α-cristobalite SiO2(101) with a single-silanol density of 4.9 nm⁻², band of the O-H stretch of weakly hydrogen-bonded OH bonded to Hf and Si (one mode per cell) at the reacting site after the step O-HfCl3* + tBuOH → O-HfCl2(OtBu)* + HCl (earlier: HfCl4 binds at O-H and loses Cl as HCl), in-plane cell area of 1.6 nm²; PBEsol (remark: such values missed their lab check in r2SCAN+rVV10; the product may have lower forms); harmonic wavenumber: 3437 cm-1